compound & symmetry & theory & result \\
\hline
Ga$_4$BeIr$_5$ & P4/mmm, no. 123 & DFT (r2SCAN) & enthalpy of formation -0.48 eV per atom \\
AcCmV$_2$O$_8$ & I$\bar{4}$m2, no. 119 & DFT (r2SCAN) & Cm 5f electron count per atom (filled states) 7.1; centroid of the occupied Cm 5f PDOS (VBM set to zero) -0.62 eV; V 3d electron count per atom (filled states) 2.9; occupied V 3d band center relative to the valence band maximum -3.32 eV; O 2p electron count per atom (filled states) 4.8; occupied O 2p band center relative to the valence band maximum -2.31 eV \\
SrPdP$_2$O$_8$ & P$\bar{3}$, no. 147 & DFT (r2SCAN) & mean Bader effective charge Q$_B$ of Sr 1.72 e; mean Bader effective charge Q$_B$ of Pd 1.67 e; mean Bader effective charge Q$_B$ of P 3.85 e; mean Bader effective charge Q$_B$ of O -1.39 e \\
SiO2 & P6522 & DFT (r2SCAN) & density of states effective mass for electrons 0.63 mₑ; effective density of states in the conduction band at 300 K 1.2e+19 cm^-3; gap to the next-higher conduction band 2.42 eV; m$_h$ 12 mₑ; density-of-states mass m$_d$* for holes 20 mₑ; N$_v$ at 300 K 2.2e+21 cm^-3 \\